monoclinic ZrO$_2$ in P2$_1$/c, La dopant on a Zr site neighboring a vacant O site, charge -2, spin 1/2, on the O site with 3 Zr at a mean 2.09 Å, about C1 symmetry, nucleus: Zr with 6 O at 2.16 to 2.46 Å, with the most spin by r2SCAN on HSE06 geometries (remark: not checked against measurements) → quadrupole coupling eQVzz/h of ⁹¹Zr -38.7 MHz
HfZrO$_4$ in Pc, Y dopant on a Hf site, polar orthorhombic phase, Hf and Zr in alternate (001) planes, charge +1, spin 1, about C1 symmetry, nucleus: Zr with 7 O at 2.06 to 2.24 Å, 4.21 Å from the atom with the most spin by r2SCAN on HSE06 geometries (remark: a lower, rearranged state exists; the defect's images may have set the spin's place) → quadrupole coupling eQVzz/h of ⁹¹Zr 31.6 MHz, net spin on the atom (in its Voronoi cell) -0.019 electrons